{"formula": "cubic diamond (C)", "case": "substitutional I (IC), charge +2, 1 unpaired electron, no free-carrier scattering", "xc": "HSE06 (partly with r2SCAN force constants) + T-matrix and Boltzmann transport", "remark": "the same calculation in r2SCAN missed its lab check on dopants that give free carriers; leaves out scattering by the defect's spin or reorientation; from a small supercell, whose images affect the defect strongly", "κ_ph (T = 300 K, n_def = 1 × 10¹⁷ cm⁻³) [W m⁻¹ K⁻¹]": 2560, "κ_L at 300 K with 1 × 10¹⁸ defects/cm³ [W m⁻¹ K⁻¹]": 2250, "κ_L at 300 K with 1 × 10¹⁹ defects/cm³ [W m⁻¹ K⁻¹]": 1270, "κ_L at 300 K with 1 × 10²⁰ defects/cm³ [W m⁻¹ K⁻¹]": 346}
{"formula": "3C-SiC", "case": "Cu substituting for C (CuC), charge +2, 1 unpaired electron, no free-carrier scattering", "xc": "PBEsol (partly with r2SCAN force constants) + T-matrix and Boltzmann transport", "remark": "the same calculation in r2SCAN missed its lab check on dopants that give free carriers; the defect's scattering is probably a little low; leaves out scattering by the defect's spin or reorientation; may not be converged in the phonon mesh; rough, as it's largely extrapolated to long waves; rough, as its electronic state depends on the k-points; sensitive to a small gap between the defect's levels", "k_L (300 K, defect conc. 1e21 cm⁻³) [W m⁻¹ K⁻¹]": 39.0}
{"formula": "beta-Si3N4", "sg": "P6_3/m", "case": "Zn interstitial defect (Zn_i), neutral, 1e20 defects/cm³", "xc": "PBEsol (partly with r2SCAN force constants) + T-matrix and Boltzmann transport", "remark": "the same calculation in r2SCAN missed its lab check; this method makes the pure crystal's conductivity far too high; rough, as an atom is too loosely held to be harmonic", "lattice thermal conductivity perpendicular to the c axis at 300 K [W m⁻¹ K⁻¹]": 66.8, "lattice contribution to the thermal conductivity in the c direction at 300 K [W m⁻¹ K⁻¹]": 151}